crystal; symmetry; system; functional; remark; result; experimental value
delta-AuSn; P6₃/mmc, #194; biaxial ε_∥ = -1%, (0001) plane; CHGNet 0.3.0 (machine-learned potential); -; "elastic strain energy 0.419 meV atom⁻¹; ⟨σ_∥⟩ (tension positive) -0.317 GPa"; -
Ag₂Bi₂ZrO₄Se₂; I4/mmm, #139; -; MACE-MPA-0 (machine-learned potential); doubtful: it includes the strain energy of another functional's geometry; formation enthalpy -1.38 eV atom⁻¹; -
CsAsS₃; Immm, #71; -; M06-SX; -; theoretical bandgap energy 3.00 eV; -
CoIn3; P42/mnm; +0.75% uniaxial strain along [110]; PET-OMat-S (machine-learned potential); -; "elastic strain energy 0.286 meV atom⁻¹; uniaxial tensile stress (negative in compression) 0.599 GPa"; -
Cu₂SO₃; P2₁/c, #14; biaxial ε_∥ = +1.6%, (010) plane; r²SCAN-L; -; m_e* 2.02 m0; -
LiAgC₂; P6̄m2, #187; biaxial ε_∥ = -1.5%, (0001) plane; PBEsol; -; m_e* 0.29 m0; -
Ni₆Cu₅Al; Immm, #71; under uniaxial strain of +1% in the [010] direction; PET-OMat-S (machine-learned potential); -; volume per atom 11.3 A^3/atom; -
Ba₂ReNiO₆; Fm3̄m, #225; -; r2SCAN; -; "average DOS within approximately ±0.2 eV of the Fermi level 0.476 states/eV per atom; degree of spin polarisation around E_F 99.88 %; highest spin moment of any atom 1.704 Bohr magnetons"; Ba2ReNiO6 (six-layer hexagonal, P3m1): ordered moment 1.6 μB (for Ni, along c, neutron powder diffraction)
ZrAgGa; P6₃/mmc, #194; -; OFR2; -; average DOS within approximately ±0.2 eV of the Fermi level 0.749 states/eV per atom; -
Ta3Co; Cmmm; at 8 GPa; PBEsol; -; "average DOS within approximately ±0.2 eV of the Fermi level 1.093 states/eV per atom; average v_F 3.141 10⁵ m/s"; -
Hf₃ScGe₄Sb₄; Pmm2, #25; -; PBEsol; -; "average DOS within approximately ±0.4 eV of the Fermi level 0.410 states/eV per atom; energy relative to the ordered I4mm structure 1.578 meV atom⁻¹"; -
Lu₄ScIn₅; P4/mmm, #123; -; PBEsol; -; volume per atom 23.4 A^3/atom; -
W3Pb; Pm-3n; -; HSE06; -; theoretical bandgap energy 0.00 eV; -
NaLiMgZrSe₄; P2/m, #10; under uniaxial strain of -1.5% in the [100] direction; HSE06; -; "theoretical lowest direct bandgap 1.274 eV; directional harmonic mean hole mass ⟨1/m_h*⟩⁻¹ 0.450 m0; elastic strain energy 1.303 meV atom⁻¹; uniaxial tensile stress (negative in compression) -1.256 GPa"; -
Pd₂NiSi₄; C2/m, #12; -; r2SCAN; -; average DOS within approximately ±0.2 eV of the Fermi level 0.323 states/eV per atom; -
ilmenite-type cadmium metastannate; -; under uniaxial strain of -2.4% in the [11̄00] direction; evGW@r²SCAN; -; theoretical bandgap energy 3.09 eV; unstrained CdSnO3 (ilmenite, R-3): band gap 3.07 eV